Simulation summary

Ba₄Tl₃InBi₂As₂ [Cm] by HSE (remark: doubtful: it includes the strain energy of another functional's geometry) -> mixing enthalpy with respect to Cm Ba₄Tl₃InAs₄ and Cm Ba₄Tl₃InBi₄ 16.39 meV atom⁻¹